r2SCAN on r2SCAN+rVV10 geometries predicts that a surface Ti atom (bonded to 5 O, and to F of the adsorbate; 0.8 Å below the adsorbate-free surface's top heavy atom) beside intact adsorbed BF3 on pristine anatase TiO2(101) (surface coverage 0.86 nm⁻²) has a Q_Bader of Ti (ground state) of 2.33 e and a Bader charge on core-ionised Ti, counting the hole's positive charge of 2.12 e.
DFT-r2SCAN predicts that an extra Ti atom in amorphous Al3O3N (charge +2, mean over cells' lowest sites) (remark: a learned potential made the glass) has a Bader charge on the Ti atom of 1.46 e and a net spin magnetization of 1 μ_B.
r2SCAN on r2SCAN+rVV10 geometries predicts that a surface Ti atom (bonded to 8 Si, and to 2 C of the adsorbate; level with the adsorbate-free surface's top heavy atom) beside intact adsorbed C2H2 on clean C54 TiSi2(001) surface (surface coverage 0.64 nm⁻²) (remark: the thin slab distorts; the surface is metastable, as it has a lower form) has a Q_Bader of Ti (ground state) of 1.29 e and a Bader charge on core-ionised Ti, counting the hole's positive charge of 0.89 e.
DFT-r2SCAN gives the La_Sr-Vac_Ti associate in antiferrodistortive SrTiO3 (charge -3, atom: Ti with 6 O at 1.78 to 2.05 Å, 3.9 Å from the defect) a QTAIM atomic charge of Ti in the ground state of 2.24 e and a change in Ti Bader charge relative to the perfect crystal of -0.05 e.
r2SCAN on r2SCAN+rVV10 geometries gives a surface Ti atom (bonded to 5 N, and to O of the adsorbate; level with the adsorbate-free surface's top heavy atom) beside intact adsorbed WOCl4 on bare TiN(100) (coverage 0.86 per nm²) a Q_Bader of Ti (ground state) of 1.90 e and a Bader charge on core-ionised Ti, counting the hole's positive charge of 1.52 e.
r2SCAN on r2SCAN+rVV10 geometries predicts that a Ti atom (bonded to 4 O, and to 2 O of the surface) of intact adsorbed Ti(OiPr)4 on hydroxylated monoclinic HfO2(-111), with 2.3 terminal OH and 2.3 bridging OH per nm² (coverage 0.57 per nm²) has a Q_Bader of Ti (ground state) of 2.30 e, a Bader charge on core-ionised Ti, counting the hole's positive charge of 2.08 e and a Bader electrons gained by the adsorbate upon core-hole creation (overestimates the charge transfer) of 0.33.
DFT-r2SCAN predicts that Ti_Al in IrAl (space group Pm-3m, No. 221) has a Bader charge on Ti of 1.61 e, a Ti magnetic moment of 0 μ_B, an Ω_rel of 3.6 Å^3, a closest Ti-Ir contact of 2.61 Å and a closest Ti-Al contact of 3.00 Å.